## LaSbP2 (Cm), (010) surface, 15.9 Å film
HSE06 results
electron affinity: 4.30 eV

## GaSF (R3m), two-dimensional crystal, layer count 2
r2SCAN results
remark: doubtful
electron affinity: 3.26 eV

## PdCs2I2Cl4 (I4/mmm), (100) facet, thickness t = 4.0 Å
HSE06 results
electron affinity: 4.66 eV

## Zr2Hf3S8Te2 (Cm), two-dimensional crystal, 1 monolayer
HSE12 results
electron affinity: 4.80 eV

## CoLaN3 (C2/m), (010) facet, thickness t = 4.0 Å
r²SCAN+rVV10 results
electron affinity: 2.47 eV

## HgCdTe2 (I-42d), (110) facet, thickness t = 9.2 Å
HISS results
electron affinity: 3.84 eV

## GaIn2PSb2 (I-4m2), (100) facet, thickness t = 10.9 Å
HSE06 results
electron affinity: 3.85 eV

## pyrite-type lead(IV) oxide, (001) facet, thickness t = 8.1 Å
LDA results
electron affinity: 7.38 eV

## NiPS (P21/c), (010) surface, 10.9 Å film
HISS results
remark: doubtful
electron affinity: 5.79 eV

## Hg3S2Te (Cc), (010) facet, thickness t = 19.4 Å
PBEsol results
electron affinity: 5.05 eV

## AlGa3PAs3 (P3m1), (11-20) facet, thickness t = 7.9 Å
HISS+SOC results
electron affinity: 3.62 eV

## GeBi2S4 (R-3m), two-dimensional crystal, layer count 2
HLE17 results
electron affinity: 6.14 eV

## Zn2OS (I-42d), (110) facet, thickness t = 5.2 Å
HSE06 results
electron affinity: 3.58 eV

## YLuO4 (Cm), (010) facet, thickness t = 7.3 Å
r²SCAN+D3(BJ)-ATM results
electron affinity: 1.24 eV

## Cd2Pb2S3Te (Cm), (010) facet, thickness t = 10.2 Å
r2SCAN results
electron affinity: 3.75 eV

## BaMg2Zn2Ge2 (R-3m), (11-20) surface, 4.5 Å film
HSE06 results
remark: doubtful: this k-mesh is coarse for a metal
electron affinity: 3.05 eV

## Zr4SnSe10 (C2/m), sheet, 2 layers
HSE06+D3 results
electron affinity: 5.29 eV

## AlScN2 (P4/nmm), (101) facet, thickness t = 11.5 Å
optB88-vdW results
electron affinity: 3.20 eV

## Sn3HfS5Se3 (Pm), two-dimensional crystal, layer count 2
rVV10 results
electron affinity: 5.94 eV

## CdMgSeTe (Cc), (010) facet, thickness t = 17.6 Å
TM results
electron affinity: 3.83 eV

## In3Al2NP4 (Cm), (010) surface, 3.9 Å film
HSE06 results
electron affinity: 3.30 eV

## In3P2As (Pmn2_1), (100) facet, thickness t = 6.3 Å
HSE06 results
electron affinity: 4.34 eV

## PdMnO4, Cl dopant on an O site (next to 2 Mn and 1 Pd) in a sheet, on 1 of 24 sublattice sites
HSE06 results
remark: not the ground state; doubtful
electron affinity: 5.74 eV

## MgHg4Se5 (I-4m2), (100) surface, 4.3 Å film
PBEsol results
electron affinity: 4.25 eV

## BiPbK (P6_3mc), (10-10) facet, thickness t = 4.0 Å
HSE06 results
electron affinity: 3.71 eV

## AlInScN3 (C2/c), (010) facet, thickness t = 9.3 Å
HISS results
electron affinity: 4.40 eV

## PbSr3Te4 (P4/mmm), (110) facet, thickness t = 13.1 Å
r2SCAN results
electron affinity: 2.77 eV

## CdMgTe2 (Cm), (010) facet, thickness t = 4.6 Å
PBEsol results
electron affinity: 3.28 eV

## YHOSe (P2_1/m), (010) facet, thickness t = 5.9 Å
PBEsol results
electron affinity: 2.50 eV

## Hg2SSe (I-42d), (110) facet, thickness t = 8.5 Å
HSE06 results
electron affinity: 4.54 eV

## AuO (C2/c), (001) surface, 5.1 Å film
LDA results
electron affinity: 6.32 eV

## CsAlTe2 (C2/c), (100) surface, 11.1 Å film
r2SCAN results
electron affinity: 2.61 eV